Computed values

At the one-shot HSE06 on r2SCAN+rVV10 orbitals and geometries level, a free-standing (-111) film of 6 cation layers cut from monoclinic (P21/c) Hf0.5Zr0.5O2 (Hf and Zr in alternate planes, bare, doped with 2 Dy for Hf and 1 O vacancy per 44 Å² cell, dopants in the outermost cation layer) (remark: the same calculation in r2SCAN+rVV10 missed its lab check) shows a segregation energy from the film's middle (negative if favorable) of -1.002 eV per Dy.